First-principles data

With r²SCAN, we obtain for PbBa2As2O6 (R-3m) a me* of 1.10 m0.
With r²SCAN, we obtain for CoCaLi3N3 (R-3) a formation energy per atom of -0.5 eV/atom.
With r²SCAN, we obtain for Ru2Ba3O9 (R-3c) a barium 5d density of states at the Fermi energy per eV per barium atom of 0.073, a ruthenium 4d density of states at the Fermi energy per eV per ruthenium atom of 1.32 and an oxygen 2p density of states at the Fermi energy per eV per oxygen atom of 0.40.
With r2SCAN+rVV10 shifted to the HSE06 gap, we obtain for W3Te2Se4 (P3m1) a calculated absorption onset relative to the band gap of 0.55 eV, an optical absorption edge at 10 μm⁻¹ (direct transitions only) of 1.78 eV, a direct-transition absorption coefficient α(589 nm) of 16 per μm and a limiting efficiency of a 0.5-micrometre-thick solar cell based on the direct absorption spectrum of 18.5 %.
With r2SCAN+U, we obtain for V2GaO4 (I4_1/amd) a N(EF) of 0.13 per eV per atom.
Calculations on Pb2CdMgRb4 (C2/m) with r²SCAN yield a dNN(Mg–Pb) of 2.84 Å, a dNN(Cd–Pb) of 2.85 Å and a dNN(Rb–Pb) of 3.95 Å.
Calculations on AlBa2SbTe5 (Pnma) with r2SCAN+rVV10 yield a me* of 0.51 m0.
Calculations on the 121Sb Mössbauer spectrum of La6SbTe5 (C2/m) with r2SCAN+rVV10 yield an isomer shift (IS) at the Sb site relative to InSb of 1.25 mm/s and a signed quadrupole coupling constant (QCC) of Sb of -0.18 mm/s.
With r²SCAN, we obtain for Mg2IrCu (P4/mmm) a Vzz at the Mg nucleus of 1.79 ×10²¹ V/m², a Mg quadrupolar asymmetry parameter ηQ of 0.82, an absolute value of the nuclear quadrupole coupling constant of magnesium of 8.61 MHz, a position of the highest-frequency peak in the magnesium NQR spectrum of 2.34 MHz, a Vzz at the Cu nucleus of 4.83 ×10²¹ V/m² and a Cu quadrupolar asymmetry parameter ηQ of 0.00.
With r²SCAN, we obtain for AuPtHf6 (Pm-3) an average Bader volume of Hf of 17.0 Å³, an average Bader volume of Pt of 28.7 Å³ and an average Bader volume of Au of 27.7 Å³.
Calculations on Sn2MnI6 (P-31m) with r2SCAN+U+rVV10 yield a me* of 0.48 m0.
Calculations on Ca3La3Ni4 (Amm2) with r²SCAN yield a N(EF) of 0.74 per eV per atom.